crystal, space group, system, functional, calculated density [g/cm3], average nearest-neighbor distance ⟨d_NN⟩ [Å], distance from magnesium to the closest atom in its first coordination shell [Å], maximum distance from Mg to its first-shell neighbors [Å], ε_zz (z normal to the (001) plane) [%]
cubic Y3MgN, "Pm-3m, #221", -1.5% biaxial strain in the (001) plane, r²SCAN, 4.446, 2.615, 3.399, 3.443, 1.060